First-principles data

Formula & Symmetry & Case & Method & E$_{form}$ [eV] \\
\hline
YIr$_2$Si$_2$ & I4/mmm, no. 139 & neutral N in an interstitial position (N$_\text{i}$), 25 atoms per supercell, pure elements as reference & DFT-LDA & -0.54 \\